Simulation summary

crystal & system & method & remark & result \\
\hline
thermal ALD of Mo5Si3 on Si-terminated Mo5Si3(110) from Mo((CH3)3CN)2(N(CH3)2)2, then SiCl4, then H2 & doses: 10 Pa for 2 s then 100 Pa for 10 s then 100 Pa for 10 s, with 5 s purges & a mean-field microkinetic model on optB88-vdW//rev-vdW-DF2 (worse than guessing on published processes) & this model missed its lab check; growth from the precursor alone may be false; the model has no sink for the precursor's carbon, so any that stays limits growth; some by-products' volatility is assumed; saturation is unsure, as dense layers rebuild the surface; no growth of Mo5Si3, with solid Si3N4 favoured; that may be false, as this functional puts deposition too far uphill & net Mo growth per cycle (300 °C) 0.00 atoms/nm²; net Si growth per cycle (300 °C) 0.0054 atoms/nm² \\
thermal ALD of Mo on Mo(111) from MoCp(CO)2(NO), then O3, then H2 & doses: 10 Pa for 2 s then 100 Pa for 10 s then 100 Pa for 10 s, with 5 s purges & a mean-field microkinetic model on optB88-vdW//rev-vdW-DF2 (worse than guessing on published processes) & this model missed its lab check; the precursor already loosens a ligand as it lands; the model has no sink for the precursor's carbon, so any that stays limits growth; saturation is unsure, as dense layers rebuild the surface; no growth of Mo, with solid MoO2 favoured; that may be false, as this functional puts deposition too far uphill & net Mo growth per cycle (100 °C) 0.00 atoms/nm²; net Mo growth per cycle (200 °C) 0.00 atoms/nm² \\
thermal ALD of MoSi2 on Mo/Si-terminated tetragonal MoSi2(110) from Mo(N(CH3)2)4, then SiCl4, then H2 & doses: 10 Pa for 2 s then 100 Pa for 10 s then 100 Pa for 10 s, with 5 s purges & a mean-field microkinetic model on RPBE//rev-vdW-DF2 (worse than guessing on published processes) & this model missed its lab check; growth from the precursor alone may be false; the model has no sink for the precursor's carbon, so any that stays limits growth; etching; that may be false, as this functional puts deposition too far uphill; etching may be this functional's error & net Mo growth per cycle (400 °C) -0.61 atoms/nm²; net Si growth per cycle (400 °C) -1.2 atoms/nm² \\